Compound & Symmetry & System & Theory & Remark & Result \\
\hline
ZrSnS2Se2 & C2, #5 & +3% uniaxial strain along [010] & PBE0@PBE & - & calculated smallest direct gap 2.702 eV \\
HfSe2 & - & 2D slab & DFT (PBEsol) & - & formation energy -1.32 eV per atom \\
IrWO5 & Amm2, #38 & - & r²SCAN+rVV10 & doubtful: it includes the strain energy of another functional's geometry & formation energy -1.51 eV per atom \\
Pd7AuIn4 & P-6m2, #187 & at 8 GPa & DFT (PBE) & - & calculated band gap 0.00 eV \\
HfTi3TaN5 & R3m, #160 & - & SevenNet-l3i5 (machine-learned potential) & - & formation energy -1.61 eV per atom \\
Cr2GaAs & P21 & +6.75% shear strain between [100] and [010] & DFT-LDA & - & magnetic moment 0.16 μB per atom \\
Ba2FeTaO6 & P4/mmm, #123 & - & revTPSS & not the ground state & density of states within about 0.2 eV of the Fermi level 0.209 states/eV per atom; spin polarisation near the Fermi level -62.39 %; largest spin moment on one atom 3.649 μB \\
Li2TaNbO6 & R3 & at 6 GPa & DFT (PBEsol) & - & lattice constant a 5.050 Å; lattice constant c 13.63 Å; density 6.347 g/cm³; mean distance to the nearest neighbour 1.913 Å \\
Mn5Co4Ni & P4/mmm, #123 & - & revTPSS & - & density of states within about 0.2 eV of the Fermi level 0.727 states/eV per atom; spin polarisation near the Fermi level 70.04 %; largest spin moment on one atom 3.208 μB \\
Al4PAs3 & Amm2, #38 & +0.75% biaxial strain in the (001) plane & DFT (PBE) & - & lattice constant a 4.047 Å; lattice constant b 8.091 Å; lattice constant c 11.27 Å; density 3.273 g/cm³; mean distance to the nearest neighbour 2.444 Å; shortest distance from Al to its first shell of neighbours 2.417 Å \\
CoRu3Ge2Si2 & Pm, #6 & - & DFT (PBEsol) & - & density 8.664 g/cm³; mean distance to the nearest neighbour 2.408 Å; lattice constant a 5.781 Å; lattice constant b 2.972 Å; lattice constant c 6.288 Å; β of the conventional cell 90.31 ° \\
SnPbGe2 & Pmn21 & -2% biaxial strain in the (001) plane & PET-OMat-S (machine-learned potential) & - & volume 31.1 Å³ per atom \\